Au [Fm-3m, cubic], freestanding 0.48-nm-diameter nanowire oriented along the [110] direction, 3 atoms per repeat by RPBE on rescaled r²SCAN geometries (remark: this method missed its lab check on elements' work functions) -> electron work function 5.26 eV
(001)-stacked superlattice of perovskite-structured SrTiO3 and BaZrO3, 2 and 2 cation planes in turn, stress-free, space group Pc by r²SCAN+rVV10 (remark: not checked against measurements) -> computed VBM–CBM gap 3.2 eV
K_Pb at the 90° head-to-tail (101) DW in tetragonal PbTiO3, charge -1, defect at (0, 0, 0) of the non-polar parent's cell, one defect per 89 Å² of wall by r²SCAN+rVV10 -> min. K bond length (most stable DW site) 2.74 Å, AIM charge of K (Bader partitioning) at its optimal site at the domain wall 0.84 e, shortest bond length of K in the energetically favored domain 2.75 Å, Bader charge of K in its preferred domain 0.84 e
the aqueous equilibrium [TaO(OH)3(H2O)2] + CH3O3S⁻ + H⁺ ⇌ [Ta(CH3O3S)(OH)4(H2O)] + H2O, ligand, in any protonation state: methanesulfonate by ωB97M-V/SMD//B3LYP-D4 with 12 explicit outer waters plus a DLPNO-CCSD(T) correction found without them (remark: not checked against measurements, and ωB97M-V/SMD's mean absolute error on binding constants is 1.8 log units) -> log K value for the reaction at 25 °C 0.3